Calculated properties

initially bare W(110), after adding 14.2 O per nm², one impact of a neutral 15 eV Ar atom, incident along the normal, on a line that passes 1.43 Å from O 1.2 Å above the top and 1.75 Å from O 1.2 Å above the top, slab at 0 K, depths below the host's highest atom, negative above it by r2SCAN molecular dynamics (remark: one trajectory, not a mean) → kinetic energy of the slab (at 1.3 fs) 0.00 eV, kinetic energy of the slab (at 8.9 fs) 0.00 eV, kinetic energy of the slab (at 16.6 fs) 0.03 eV, kinetic energy of the slab (at 26.2 fs) 0.99 eV, kinetic energy of the slab (at 43.8 fs) 3.13 eV, kinetic energy of the slab (at 45.7 fs) 3.62 eV
bare (110) face of Mo, one impact of a neutral 75 eV Ar atom, incidence ⊥ surface, top-layer Mo 0.87 Å off the incident axis, another Mo 0.84 Å off it at depth 2.1 Å, slab T = 0 K, depth from the top host atom (+ below, − above) by r2SCAN molecular dynamics (remark: one trajectory, not a mean) → kinetic energy of the slab (at 23.5 fs) 23.05 eV, kinetic energy of the slab (at 41 fs) 44.68 eV, kinetic energy of the slab (at 99.6 fs) 26.72 eV, kinetic energy of the slab (at 159.3 fs) 18.09 eV, kinetic energy of the slab (at 197.3 fs) 19.34 eV, kinetic energy of the slab (at 237.6 fs) 15.00 eV
clean Si(100)-p(2×2) (buckled dimers) + 13.5 F/nm², one impact of a neutral 15 eV Ar atom, along the surface normal, aiming point 0.1 Å from the uppermost Si atom, trajectory missing F 0.8 Å above the top by 1.30 Å and F 0.6 Å above the top by 1.50 Å, 0 K slab, depth d > 0 below the host's highest atom, d < 0 above it by r2SCAN molecular dynamics (remark: the total energy wasn't well conserved; one trajectory, not a mean) → kinetic energy of the slab (at 1.3 fs) 0.00 eV, kinetic energy of the slab (at 8.9 fs) 0.00 eV, kinetic energy of the slab (at 16.6 fs) 0.07 eV, kinetic energy of the slab (at 26.3 fs) 2.27 eV, kinetic energy of the slab (at 30.1 fs) 4.28 eV, kinetic energy of the slab (at 52.3 fs) 8.52 eV
initially bare TiN(100), after 11.2 exchanges per nm² of N for 2 O, one impact of a neutral 25 eV Ar atom, incident along the normal, on a line that passes 1.72 Å from O 0.4 Å above the top and 1.61 Å from O 0.2 Å above the top, slab at 0 K, depths below the host's highest atom, negative above it by r2SCAN molecular dynamics (remark: one trajectory, not a mean) → kinetic energy of the slab (at 193.7 fs) 8.53 eV, kinetic energy of the slab (at 319.1 fs) 6.56 eV
unhydroxylated α-quartz SiO₂(0001) terminated by siloxane bridges, one impact of a neutral 25 eV Ar atom, incidence ⊥ surface, top-layer O 1.66 Å off the incident axis, another O 1.59 Å off it at depth 0.2 Å, slab T = 0 K, depth from the top host atom (+ below, − above) by r2SCAN molecular dynamics (remark: one trajectory, not a mean) → kinetic energy of the slab (at 35.6 fs) 6.53 eV, kinetic energy of the slab (at 44.5 fs) 4.69 eV, kinetic energy of the slab (at 91 fs) 7.46 eV, kinetic energy of the slab (at 222.3 fs) 6.53 eV, kinetic energy of the slab (at 348.3 fs) 4.66 eV, kinetic energy of the slab (at 516.3 fs) 2.22 eV
β-Si₃N₄(0001) functionalized with 6.0 F/nm² and 6.0 NH/nm², one impact of a neutral 25 eV Ar atom, vertical incidence, aimed 0.1 Å from the highest Si, line passing 0.93 Å from an F at z = +1.1 Å and 0.10 Å from an Si at z = −0.1 Å (z up from the top), slab 0 K, depth below the host's top atom, negative above by r2SCAN molecular dynamics (remark: one trajectory, not a mean) → kinetic energy of the slab (at 174.8 fs) 6.99 eV, kinetic energy of the slab (at 255.8 fs) 6.77 eV
GaN(0001) carrying 3 Cl per 4 outermost Ga, one impact of a neutral 35 eV Ar atom, incident along the surface normal, impact point 0.1 Å from the centre of the widest gap among the topmost atoms, path 0.89 Å from Ga at 0.1 Å below the top and 0.96 Å from N at 0.7 Å below the top, substrate at 0 K, depths relative to the highest host atom, positive downward by r2SCAN molecular dynamics (remark: one trajectory, not a mean) → kinetic energy of the slab (at 33.3 fs) 4.88 eV, kinetic energy of the slab (at 65 fs) 15.80 eV, kinetic energy of the slab (at 123.8 fs) 9.18 eV, kinetic energy of the slab (at 181.5 fs) 13.56 eV, kinetic energy of the slab (at 219.3 fs) 15.33 eV, kinetic energy of the slab (at 260.6 fs) 13.02 eV
bare (0001) face of Ru, one impact of a neutral 75 eV Ar atom, incidence ⊥ surface, top-layer Ru 0.77 Å off the incident axis, another Ru 1.30 Å off it at depth 2.0 Å, slab T = 0 K, depth from the top host atom (+ below, − above) by r2SCAN molecular dynamics (remark: one trajectory, not a mean) → kinetic energy of the slab (at 133.5 fs) 15.13 eV, kinetic energy of the slab (at 555.3 fs) 8.74 eV
free sheet of graphene, one impact of a neutral 25 eV Ne atom, incident along the normal, aimed at a point 0.1 Å from the highest C atom, on a line that passes 0.10 Å from C at the top and 1.36 Å from C at the top, slab at 0 K, depths below the host's highest atom, negative above it by r2SCAN molecular dynamics (remark: one trajectory, not a mean) → kinetic energy of the slab (at 0.8 fs) 0.00 eV, kinetic energy of the slab (at 5 fs) 0.00 eV, kinetic energy of the slab (at 9.3 fs) 0.09 eV, kinetic energy of the slab (at 14.7 fs) 3.36 eV, kinetic energy of the slab (at 15.8 fs) 5.26 eV, kinetic energy of the slab (at 35.3 fs) 9.22 eV
Si0.5Ge0.5(100)-(2×1), with one Cl on each dimer atom, one impact of a neutral 5 eV H atom, incident along the normal, on a line that passes 0.53 Å from Cl 2.0 Å above the top and 1.22 Å from Ge at the top, slab at 0 K, depths below the host's highest atom, negative above it by r2SCAN molecular dynamics (remark: one trajectory, not a mean) → kinetic energy of the slab (at 11.4 fs) 0.13 eV, kinetic energy of the slab (at 13.5 fs) 0.13 eV, kinetic energy of the slab (at 17.7 fs) 0.13 eV, kinetic energy of the slab (at 19.8 fs) 0.13 eV, kinetic energy of the slab (at 21.9 fs) 0.13 eV, kinetic energy of the slab (at 26.1 fs) 0.12 eV
monolayer of WS2, one impact of a neutral 15 eV Ar atom, incident along the normal, on a line that passes 0.49 Å from S at the top and 1.42 Å from W 1.6 Å below the top, slab at 0 K, depths below the host's highest atom, negative above it by r2SCAN molecular dynamics (remark: one trajectory, not a mean) → kinetic energy of the slab (at 1.3 fs) 0.00 eV, kinetic energy of the slab (at 8.9 fs) 0.00 eV, kinetic energy of the slab (at 16.7 fs) 0.03 eV, kinetic energy of the slab (at 25.1 fs) 0.77 eV, kinetic energy of the slab (at 29.3 fs) 2.22 eV, kinetic energy of the slab (at 42.4 fs) 2.94 eV